At the DFT-r2SCAN level, dissolved Au in HfC [Fm-3m] (rich limits set by the pure elements or spontaneous vacancies, ignoring other compounds) (remark: this method missed its lab check; this route is in doubt) shows an equilibrium activation energy of diffusion by Hf vacancies, from its most stable site (Hf-rich) of 13.59 eV and an equilibrium activation energy of diffusion by Hf vacancies, from its most stable site (C-rich) of 9.26 eV. According to DFT-r2SCAN, Mn in solid solution in HfB2 [P6/mmm] (element-rich limits at μi = μi(pure element) or where a vacancy formation energy reaches zero, other compounds neglected) (remark: this method missed its lab check; may not be converged with the cell's size; this route is in doubt) has an equilibrium activation energy of diffusion by Hf vacancies, from its most stable site (Hf-rich) of 10.20 eV and an equilibrium activation energy of diffusion by Hf vacancies, from its most stable site (B-rich) of 6.99 eV.